DFT results

decomposition of SiClN(C(CH$_3$)(NCH(CH$_3$)$_2$))(CH(CH$_3$)$_2$)* to iPr-amd* and SiCl* on the Ni/Si termination of NiSi(010) (b < a < c axis convention) (iPr-amd: N,N'-diisopropylacetamidinate) was studied in rev-vdW-DF2 (remark: the surface itself rearranges), where its N-Si bond length in the transition state (breaking bond) equals 2.25 angstrom, its ν$_{imag}$ of the transition state (magnitude, slab frozen) equals 52 cm-1, its net adsorbate charge at the transition state from Bader analysis equals -0.70 e and its ZPE correction to E$_a$,fwd equals -0.04 eV.